r²SCAN gives the (110) facet of Mg4AgGa5 intermetallic in P4/mmm (slab thickness = 6.3 Å) a DOS near EF (about ±0.2 eV) of 0.413 states/eV per atom.
optB88-vdW predicts that V3Rh2Pt intermetallic in P4/mmm has a DOS near EF (about ±0.2 eV) of 1.040 states/eV per atom.